First-principles data

a-In-W-O (In:W = 14:1) containing an H_i defect, sample-averaged value by HSE06 (relaxed in HSE06) (remark: a learned potential made the glass; not checked against measurements; the RPA puts such levels lower in energy; single trapped electrons weren't searched, and may be lower in hybrids; some of its traps are shallow in r2SCAN, and may ionise in a larger cell) → transition level below conduction band (+1/-1, between each charge's most stable site) -0.80 eV
a shorted capacitor of wurtzite ZnO (0001) between Ti(0001) electrodes, 8 cation planes thick, hcp Ti strained to fit the film, single domain by LDA on r2SCAN+rVV10 geometries (remark: not checked against measurements; an electrode reconstructed; an interface reacted; carriers spilled into the film in r2SCAN+rVV10, so barriers and fields reflect a pinned band edge, not the interface) → out-of-plane electric field in the film (negative if it opposes the polarization) 2.8 MV/cm
ordered Hf0.5Zr0.5O2 [Pc, no. 7], N(i), net spin moment: 1 μB for charge +4, 0 μB for charge +3, metastable defect configuration for charge +3 by DFT-HSE06 (remark: one charge is never the lowest (negative U); an unsure charge correction; the host also self-traps holes; such barriers missed their lab check, and real ones can be far lower) → classical capture barrier from the configuration-coordinate curves (hole capture at charge +3) 0.19 eV
the reaction H2O* → OH* + H* on Rh(211) precovered with 1.7 hfac per nm², 1.78 nm² cell, hfac: hexafluoroacetylacetonate by RPBE//rev-vdW-DF2 (remark: the layer rearranges into a lower form than its reference; the layer has a lower arrangement that the search missed; counts from the reactant's rearranged layer; the search may have missed a lower arrangement of the layer) → activation barrier from the adsorbed reactant 1.11 eV